[HSE06] orthorhombic hafnium(IV) oxide in Pca21, Y substituting for Hf paired with C substituting for O (YHf–CO), most favourable atomic arrangement for each defect charge (remark: not checked against measurements): relaxation volume (charge 0) = 9.9 Å³
[HSE06 on r2SCAN geometries] amorphous indium gallium zinc oxide with an atomic ratio of In:Ga:Zn = 3:1:2, Zn atom (bonded to 4 O; 2.81 Å from the defect) at an O vacancy (charge +2; the missing O was bonded to 2 In, 1 Ga and 1 Zn; nearest metals In at 2.0 Å, Ga at 2.1 Å, In at 2.6 Å, Zn at 2.8 Å and Zn at 3.2 Å) (remark: such values missed their lab check; a learned potential made the glass; includes a lasting rearrangement of the glass): quadrupole coupling C_Q of ⁶⁷Zn = 37.4 MHz
[r2SCAN + Landauer transport] Sn at the (20-21)[1-210] symmetric tilt boundary in hexagonal close-packed Ru, substitutional (Ru replaced), solute loading 1.39 atoms per nm² (remark: this method missed its lab check on pure metals' clean boundaries; may not be converged): specific resistance added to the clean boundary's = 0.103 fΩ m², specific resistance = 0.569 fΩ m², mean electron reflection probability = 46.1 %, Landauer conductance per area = 0.8096 ×10¹⁵ S/m²
[HISS] Ga vacancy near the interface of Si3N4 on the polar faces of Al0.25Ga0.75N, depth 3.2 Å into Al0.25Ga0.75N from interface 1 (metal-face Al0.25Ga0.75N(0001)/Si3N4 interface), bonded to 4 N (remark: one site in one model; the same calculation in HSE06 missed its lab check): effective correlation energy U (charge -1) = 0.36 eV, effective correlation energy U (charge -2) = 0.44 eV